Calculated properties

Zr2CSe (R-3m), (11-20) surface, 5.2 Å film / DFT-PBE / electron work function: 3.71 eV